First-principles data

Calculations on SiH2(NEt2)2 adsorbed on fluorinated bixbyite In2O3(111), with 3.4 bridging F per nm² (coverage 0.56 per nm², intact) with r2SCAN+rVV10 (remark: at best metastable, as a reacted form is lower in r2SCAN+rVV10; a bond of the surface opens) yield a closest bonding distance of adsorbate N to surface In of 2.36 Å, a closest bonding distance of adsorbate H to surface In of 1.93 Å, a closest bonding distance of adsorbate Si to surface O of 1.73 Å, a largest Δr(Si–H) upon adsorption of 0.213 Å, a largest Δr(Si–N) upon adsorption of 0.128 Å and a largest Δr(C–N) upon adsorption of 0.037 Å.